Simulation summary

Q: What does PBE0-D3(BJ)//ωB97X-D3(BJ) give for the gas-phase dissociative ionization e⁻ + AlMe2(nPr) → AlMe(nPr)⁺ + CH3 + 2 e⁻ (remark: not checked against measurements)?
A: The thermodynamic energy threshold E_thr at 0 K is 9.29 eV.

Task: estimate the r2SCAN-D4//ωB97X-D3(BJ) result for the gas-phase dissociative ionization e⁻ + MoCp2F2 → MoCp2F⁺ + F + 2 e⁻ (remark: not checked against measurements).
Answer: thermodynamic energy threshold E_thr at 0 K 10.21 eV